Calculations on NaAuUSe$_3$ (space group Cmcm, No. 63) with r²SCAN+rVV10 yield an electric field gradient (EFG) V$_{zz}$ at sodium nuclei of -0.186 ×10²¹ V/m², a quadrupole asymmetry parameter for sodium of 0.83, a magnitude of e²qQ/h at the Na site of 0.468 MHz and a highest nuclear quadrupole resonance frequency of sodium of 0.259 MHz.

With r2SCAN, we obtain for Mn$_3$C$_2$ (space group Pnma, No. 62) a cell volume per atom of 9.2 Å^3/atom.

Calculations on Sr$_2$Pa$_2$O$_5$Se$_2$ (space group I4/mmm, No. 139) with r2SCAN yield an average Bader volume of Sr of 17.9 Å³, an average Bader volume of Pa of 17.2 Å³, an average Bader volume of O of 17.6 Å³ and an average Bader volume of Se of 34.0 Å³.

Calculations on LaScAu4Al2 (space group R-3m) with r2SCAN yield an electric field gradient (EFG) V$_{zz}$ at lanthanum nuclei of -1.61 ×10²¹ V/m², a quadrupole asymmetry parameter for lanthanum of 0.00, a magnitude of e²qQ/h at the La site of 8.01 MHz, a highest nuclear quadrupole resonance frequency of lanthanum of 1.72 MHz, an electric field gradient (EFG) V$_{zz}$ at scandium nuclei of -0.17 ×10²¹ V/m² and a quadrupole asymmetry parameter for scandium of 0.00.

With r²SCAN+rVV10, we obtain for CsMnS$_3$ (space group P$\bar{1}$, No. 2) a site-resolved magnetic moment (Mn) of 3.03 μ_B.

With HSE06, we obtain for cubic K$_2$LiAlF$_6$ (space group Fm$\bar{3}$m, No. 225) a computed bandgap of 10.22 eV.

Calculations on K2AgAsCl6 (space group R-3) with r²SCAN+rVV10 yield an in-plane (ab) electron effective mass of 0.51 mₑ and an electron effective mass along [001] of 0.46 mₑ.

With r2SCAN, we obtain for LiZnPO4 (space group R3) an energy above the convex hull of 0.0 meV per atom, an E$_{coh}$ of 4.88 eV per atom and a calculated density of 3.41 g/cm^3.

Calculations on CsNaPaCl$_6$ (space group P$\bar{3}$1c, No. 163) with r²SCAN+rVV10 yield an average Bader volume of Cs of 39.3 Å³, an average Bader volume of Na of 9.1 Å³, an average Bader volume of Pa of 19.7 Å³ and an average Bader volume of Cl of 36.4 Å³.

Calculations on Sr2LaSbO6 (space group R-3) with r2SCAN yield a number of electrons in occupied 5p states per Sb atom of 1.1, an occupied Sb 5p band center relative to the valence band maximum of -3.66 eV, a number of electrons in occupied 2p states per O atom of 5.1 and an occupied O 2p band center relative to the valence band maximum of -1.43 eV.

Calculations on Nd$_2$O$_2$Te (space group I4/mmm, No. 139) with HSE06 (remark: 4f levels left out) yield a computed bandgap of 2.26 eV.

With r2SCAN, we obtain for Sc$_2$Ti$_3$Ga$_4$ (space group P2$_1$/c, No. 14) a J$_s$ of 0.19 T and a spin polarization P at the Fermi energy of 36 %.

Calculations on MgSn$_3$Cl$_8$ (space group C222, No. 21) with r²SCAN+rVV10 shifted to the HSE06 gap yield a RI at 589 nm (along a) of 2.38, a refractive index along the b axis at 589 nm of 2.09 and a refractive index n$_c$ at 589 nm of 2.45.

With r2SCAN, we obtain for Ca$_3$In$_2$Sn$_4$ (space group C2/m, No. 12) a real part ε$_1$ of the complex permittivity for 633 nm light of 9.4 and an imaginary dielectric function ε$_2$(633 nm) of 24.

With r2SCAN, we obtain for MnPd3Ga2 (space group P2/m) a NN Pd–Ga separation of 2.57 Å and a NN Mn–Pd separation of 2.68 Å.

Calculations on Cd2SnSiAs4 (space group I-4) with r²SCAN+rVV10 shifted to the HSE06 gap yield a static refractive index n(0) of 3.42, an optical dielectric constant of 11.7, a real refractive index (589 nm) of 4.35, a birefringence Δn at long wavelengths of 0.018, a Δn(589 nm) of 0.101 and a photon energy at which the direct absorption coefficient reaches 1 μm⁻¹ of 1.04 eV.